| crystal | system | theory | remark | electron affinity [eV] |
|---|---|---|---|---|
| MoTa2O8 | two-dimensional structure | DFT-PBE | doubtful | 7.0 |